Computed values

At the r2SCAN+rVV10 level, BFeSe3 (space group C2/m) shows a formation energy with respect to competing phases of 62 meV/atom. According to r2SCAN+rVV10, O5SiSn3 (space group C2) has a formation energy with respect to competing phases of 42 meV/atom. At the r2SCAN+rVV10 level, CoMoP5Pd3 (space group P2_1) shows a formation energy with respect to competing phases of 109 meV/atom, an E_coh of 4.66 eV atom⁻¹ and a D(EF) of 0.26 per eV per atom. At the DFT-r2SCAN level, Sr2ZnTl2Sn (space group P3m1) shows a formation energy with respect to competing phases of 55 meV/atom and a D(EF) of 0.14 per eV per atom. At the DFT-r2SCAN level, InTaF3 (space group P1) shows a formation energy with respect to competing phases of 42 meV/atom and an E_coh of 5.06 eV atom⁻¹. At the r2SCAN+rVV10 level, BiCdKNa2O (space group Cmcm) shows a formation energy with respect to competing phases of 108 meV/atom and a D(EF) of 0.04 per eV per atom. At the DFT-r2SCAN level, InMg (space group I4_1/a) shows a formation energy with respect to competing phases of 43 meV/atom and a D(EF) of 0.33 per eV per atom. At the DFT-r2SCAN level, Co2Ni4B (space group P21/c) shows a formation energy with respect to competing phases of 39 meV/atom and a D(EF) of 0.70 per eV per atom.